Simulation summary

[vdW-DF2] beta-InSe (P63/mmc), Sn substituting for Se, 1 in 16 (remark: doubtful): substitution energy = 2.2 eV